Computed values

Within PBEsol ΔSCF on r²SCAN+rVV10 geometries, a surface W atom (bonded to 10 W, and to F and B of the adsorbate; 0.1 Å above the adsorbate-free surface's top heavy atom; one of 3 alike) beside intact adsorbed BF3 on adsorbate-free W (110) facet (areal coverage of 0.88 per square nanometer) (remark: its lab check passed, but had no case like this) is found to have a W 4f7/2 BE (vs. E_F, one-point calibration to experiment) of 31.40 eV and a binding energy offset of the tungsten 4f7/2 photoemission peak from the substrate's own peak of 0.01 eV.